Simulation summary

formula	case	functional	remark	result
oxygen vacancy with incorporated nitrogen near the interface between amorphous Al2O3 and the amorphous InGaZnO4 beneath it	depth in a-InGaZnO4 = 1.6 Å, relative to interface 2	r2SCAN meta-GGA	one site in one model; includes a wider rearrangement of the stack; a lower structure may be missing; not checked against measurements	binding energy (positive if bound) relative to a free N atom (charge +2 before and after) 1.27 eV; binding energy (positive if bound) relative to a free N atom (Fermi level at the CBM of amorphous InGaZnO4) 3.77 eV
an O vacancy with added N near the interface of amorphous SiO2 on amorphous InGaZnO4	1.3 Å into the amorphous InGaZnO4 from interface 1	HISS	one site in one model; not checked against measurements	binding energy (positive if bound) relative to a free N atom (charge +1 before and after) 2.86 eV; binding energy (positive if bound) relative to a free N atom (charge 0 before and after) 4.07 eV; binding energy (positive if bound) relative to a free N atom (Fermi level at the CBM of amorphous InGaZnO4) 4.79 eV